## NiAl (Pnma)
PBEsol results
calculated density: 5.954 g/cc
nearest-neighbor distance averaged over all atoms: 2.440 angstrom
lattice parameter a: 4.710 angstrom
b-axis length: 4.099 angstrom
unit-cell edge length c: 4.951 angstrom
average Al-site bond length (6 nearest neighbors): 2.493 angstrom
experimental value: NiAl (Pm-3m): density 5.88 g/cm³ (polycrystal, 99.5% dense, field-sintered)

## Ga4AsSb3 (Amm2)
PBE results
heat of formation: -0.19 eV per atom

## CdHgBr2I2 (Pmm2)
PBE+D3(BJ) results
heat of formation: -0.75 eV per atom

## zirconium titanium oxide (ZrTi3O8) (C2/m)
RPBE results
theoretical Eg (direct): 2.085 eV